ordered GaTe0.5Se0.5 [P-3m1], +3.6% biaxial strain in the (0001) plane
functional: PET-OMAD-S+D3(BJ) (machine-learned potential)
remark: without LO-TO splitting
top optical phonon: 282 cm⁻¹

hcp Ni [P63/mmc]
functional: r2SCAN
remark: without LO-TO splitting
top optical phonon: 294 cm⁻¹

rock-salt ScSe, +2.4% uniaxial strain along [111], other dimensions held
functional: WC
remark: without LO-TO splitting
top optical phonon: 232 cm⁻¹

Bi1 Co2 Sb1 Zr2 [R3m]
functional: PET-OMat-S (machine-learned potential)
remark: without LO-TO splitting
top optical phonon: 231 cm⁻¹